Calculated properties

At the r²SCAN + T-matrix and Boltzmann transport level, interstitial iron (Fe(i)) in periclase (MgO) (charge state +3, 5 unpaired electrons, free-carrier scattering neglected, defect concentration 1 × 10²⁰ cm⁻³, T = 300 K, RTA) (remark: this method missed its lab check on dopants that give free carriers; the defect's scattering is probably a little low; leaves out scattering by the defect's spin or reorientation) shows a phonon frequency (below which 50% of the heat is carried) of 6.3 THz and a phonon mean free path (below which 50% of the heat is carried) of 20 nm.

At the HSE06 (partly with r²SCAN force constants) + T-matrix and Boltzmann transport level, Mg on C's site in 3C-SiC (space group F-43m) (charge +1, 1 unpaired electron, Mg relaxed off the site, like an interstitial beside a vacancy, no free-carrier scattering, 1e20 defects/cm³, 300 K, relaxation-time approximation) (remark: the same calculation in r2SCAN missed its lab check on dopants that give free carriers; the defect's scattering is probably a little low; leaves out scattering by the defect's spin or reorientation; may not be converged in the phonon mesh; rough, as its electronic state depends on the k-points) shows a phonon frequency (below which 50% of the heat is carried) of 1.9 THz and a phonon mean free path (below which 50% of the heat is carried) of 3000 nm.

At the PBEsol (partly with r²SCAN force constants) + T-matrix and Boltzmann transport level, a cerium substitutional on gallium (Ce(Ga)) in wurtzite GaN (space group No. 186) (BTE-RTA, T = 300 K, q = +1, n_def = 1e20 cm⁻³, carrier-phonon scattering not included) (remark: the same calculation in r2SCAN missed its lab check on dopants that give free carriers; the defect's scattering is probably a little low) shows a phonon frequency (below which 50% of the heat is carried) of 4.0 THz and a phonon mean free path (below which 50% of the heat is carried) of 140 nm.

At the HSE06 (partly with r²SCAN force constants) + T-matrix and Boltzmann transport level, Au on Zn's site in wurtzite ZnO (space group P63mc) (charge +1, Au relaxed off the site, no free-carrier scattering, 1e20 defects/cm³, 300 K, relaxation-time approximation) (remark: the same calculation in r2SCAN missed its lab check on dopants that give free carriers; the defect's scattering is probably a little low) shows a phonon frequency (below which 50% of the heat is carried) of 1.8 THz and a phonon mean free path (below which 50% of the heat is carried) of 55 nm.

According to r²SCAN + T-matrix and Boltzmann transport, interstitial carbon (C(i)) in cubic BP (charge state 0, defect concentration 1×10²⁰ cm⁻³, T = 300 K, within the RTA) (remark: this method missed its lab check) has a phonon frequency (below which 50% of the heat is carried) of 3.6 THz and a phonon mean free path (below which 50% of the heat is carried) of 190 nm.

According to PBEsol (partly with r²SCAN force constants) + T-matrix and Boltzmann transport, a magnesium substitutional on silicon (Mg(Si)) in zincblende Ge0.5Si0.5 (RTA solution at 300 K, ordered approximant, uncharged defects at 1 x 10^20/cm3, 2 unpaired e⁻ per defect) (remark: the same calculation in r2SCAN missed its lab check; leaves out scattering by the defect's spin or reorientation; the change in the bonds probably reaches beyond the atoms calculated; rough, as its electronic state depends on the k-points; the real, disordered material conducts heat much less well) has a phonon frequency (below which 50% of the heat is carried) of 1.2 THz and a phonon mean free path (below which 50% of the heat is carried) of 890 nm.